Calculated properties

wurtzite GaN, complex formed by a P-for-N substitution and interstitial N, lowest-energy structure taken separately for each charge by r2SCAN (remark: not checked against measurements) => transition level above valence band (0/-1) 2.31 eV, pressure coefficient of the transition level's height above the valence band (0/-1) 5 meV/GPa, pressure coefficient of the transition level's depth below the conduction band (0/-1) 30 meV/GPa
Re on Hf's site beside a vacancy of S in free-standing monolayer 1T-HfS2 by HSE06 (remark: such values missed their lab check) => transition level above valence band (0/-1) 1.86 eV, transition level below conduction band (0/-1) 0.33 eV, transition level relative to the vacuum level (0/-1) -5.20 eV
ferroelectric NbLiO3 (space group #161), Zn-for-Nb substitution by DD-RSH-CAM => transition level above valence band (+2/+1) 2.33 eV, transition level below conduction band (+2/+1) 3.97 eV, transition level above valence band (+1/0) 2.62 eV, transition level below conduction band (+1/0) 3.67 eV, transition level above valence band (0/-3) 2.62 eV, transition level below conduction band (0/-3) 3.67 eV
free-standing 2H-MoS2 monolayer with an adsorbed W atom by rev-vdW-DF2 (remark: the same atoms are lower as another defect; such values missed their lab check) => transition level above valence band (+2/+1) -0.44 eV, transition level below conduction band (+2/+1) 2.16 eV, transition level relative to the vacuum level (+2/+1) -6.60 eV, transition level above valence band (+1/0) 0.48 eV, transition level below conduction band (+1/0) 1.25 eV, transition level relative to the vacuum level (+1/0) -5.68 eV
diamond-cubic Ge (space group Fd-3m), interstitial Al by HSE06 + a hydrogenic model with r²SCAN's band mass (remark: an unsure finite-size correction; a lower state may be missing; spin-orbit coupling matters here, and is left out; too shallow, from the light mass at Γ; this method missed its lab check) => transition level above valence band (+1/0) 0.76 eV, transition level below conduction band (+1/0) 0.00 eV
Al-for-Sn substitution in a freestanding 1T-phase SnSe2 monolayer by r²SCAN+rVV10 (remark: such values missed their lab check) => transition level above valence band (+2/+1) -0.34 eV, transition level below conduction band (+2/+1) 1.45 eV, transition level relative to the vacuum level (+2/+1) -6.68 eV, transition level above valence band (+1/-1) 0.36 eV, transition level below conduction band (+1/-1) 0.75 eV, transition level relative to the vacuum level (+1/-1) -5.98 eV
hexagonal La2O3 (space group #164), Se-for-O substitution, site 1a, local environment La: 6, O: 6, mean bond length at the site 2.94 Å by HSE06 (remark: not converged with the cell's size; r2SCAN misplaces the host's 4f levels; the host's gap may be too narrow) => transition level above valence band (0/-1) 4.93 eV, transition level below conduction band (0/-1) 0.34 eV
free-standing phosphorene monolayer with Si at one P site by rev-vdW-DF2 (remark: depends on the cell's size; such values missed their lab check) => transition level above valence band (+1/0) -0.20 eV, transition level below conduction band (+1/0) 0.98 eV, transition level relative to the vacuum level (+1/0) -5.36 eV